gas-phase reaction GaH3(NHMe2) → GaH3 + HNMe2; a collision-limit estimate on r²SCAN-D4//PBE0-D3(BJ) (remark: not checked against measurements); log10 of an upper bound on the high-pressure rate constant in s⁻¹ (200 °C) 5.3; log10 of an upper bound on the high-pressure rate constant in s⁻¹ (300 °C) 7.4; log10 of an upper bound on the high-pressure rate constant in s⁻¹ (400 °C) 8.8
gas-phase reaction Nb(NtBu)F3 → Nb(NtBu)F2 + F; a collision-limit estimate on CCSD(T)//PBE0-D3(BJ) (remark: not checked against measurements); log10 of an upper bound on the high-pressure rate constant in s⁻¹ (200 °C) -47.4; log10 of an upper bound on the high-pressure rate constant in s⁻¹ (300 °C) -36.0; log10 of an upper bound on the high-pressure rate constant in s⁻¹ (400 °C) -28.0
gas-phase reaction InF2Cl → InFCl + F; a collision-limit estimate on PBE0-D3(BJ) (remark: not checked against measurements); log10 of an upper bound on the high-pressure rate constant in s⁻¹ (200 °C) -28.6; log10 of an upper bound on the high-pressure rate constant in s⁻¹ (300 °C) -20.6; log10 of an upper bound on the high-pressure rate constant in s⁻¹ (400 °C) -15.0
gas-phase reaction GaH2(OEt) → GaH(OEt) + H; a collision-limit estimate on r²SCAN-D4//PBE0-D3(BJ) (remark: not checked against measurements); log10 of an upper bound on the high-pressure rate constant in s⁻¹ (200 °C) -18.5; log10 of an upper bound on the high-pressure rate constant in s⁻¹ (300 °C) -12.3; log10 of an upper bound on the high-pressure rate constant in s⁻¹ (400 °C) -8.0
gas-phase reaction Ni(CO)3(PF3) → Ni(CO)2(PF3) + CO; a collision-limit estimate on ωB97M(2)//PBE0-D3(BJ) (remark: not checked against measurements); log10 of an upper bound on the high-pressure rate constant in s⁻¹ (200 °C) 0.1; log10 of an upper bound on the high-pressure rate constant in s⁻¹ (300 °C) 3.3; log10 of an upper bound on the high-pressure rate constant in s⁻¹ (400 °C) 5.6
the gas-phase reaction [AlCl2(NEtMe)]2 → 2 AlCl2(NEtMe); a collision-limit estimate on r²SCAN-D4//PBE0-D3(BJ) (remark: not checked against measurements); log10 of an upper bound on the high-pressure rate constant in s⁻¹ (200 °C) -8.5; log10 of an upper bound on the high-pressure rate constant in s⁻¹ (300 °C) -3.3; log10 of an upper bound on the high-pressure rate constant in s⁻¹ (400 °C) 0.3
gas-phase reaction WCl2(OiPr)4 → WCl2(OiPr)3 + OiPr; a collision-limit estimate on ωB97M(2)//PBE0-D3(BJ) (remark: not checked against measurements); log10 of an upper bound on the high-pressure rate constant in s⁻¹ (200 °C) -16.6; log10 of an upper bound on the high-pressure rate constant in s⁻¹ (300 °C) -10.1; log10 of an upper bound on the high-pressure rate constant in s⁻¹ (400 °C) -5.5
gas-phase reaction TaF4(hmds) → TaF4 + hmds, hmds: bis(trimethylsilyl)amido; a collision-limit estimate on ωB97M-V//PBE0-D3(BJ) (remark: not checked against measurements); log10 of an upper bound on the high-pressure rate constant in s⁻¹ (200 °C) -26.8; log10 of an upper bound on the high-pressure rate constant in s⁻¹ (300 °C) -18.4; log10 of an upper bound on the high-pressure rate constant in s⁻¹ (400 °C) -12.5
gas-phase reaction SnHCl3 → SnHCl2 + Cl; a collision-limit estimate on CCSD(T)//PBE0-D3(BJ) (remark: not checked against measurements); log10 of an upper bound on the high-pressure rate constant in s⁻¹ (200 °C) -22.6; log10 of an upper bound on the high-pressure rate constant in s⁻¹ (300 °C) -15.7; log10 of an upper bound on the high-pressure rate constant in s⁻¹ (400 °C) -10.8
gas-phase reaction In(nPr)3 → In(nPr)2 + nPr; a collision-limit estimate on r²SCAN-D4//PBE0-D3(BJ) (remark: not checked against measurements); log10 of an upper bound on the high-pressure rate constant in s⁻¹ (200 °C) -3.2; log10 of an upper bound on the high-pressure rate constant in s⁻¹ (300 °C) 1.1; log10 of an upper bound on the high-pressure rate constant in s⁻¹ (400 °C) 4.1
gas-phase reaction Ni(PMe3)3 → Ni(PMe3)2 + PMe3; a collision-limit estimate on r²SCAN-D4//PBE0-D3(BJ) (remark: not checked against measurements); log10 of an upper bound on the high-pressure rate constant in s⁻¹ (200 °C) 0.5; log10 of an upper bound on the high-pressure rate constant in s⁻¹ (300 °C) 3.6; log10 of an upper bound on the high-pressure rate constant in s⁻¹ (400 °C) 5.8
the gas-phase reaction AlH2(OMe) → AlH(OMe) + H; a collision-limit estimate on PBE0-D3(BJ) (remark: not checked against measurements); log10 of an upper bound on the high-pressure rate constant in s⁻¹ (200 °C) -20.0; log10 of an upper bound on the high-pressure rate constant in s⁻¹ (300 °C) -13.6; log10 of an upper bound on the high-pressure rate constant in s⁻¹ (400 °C) -9.1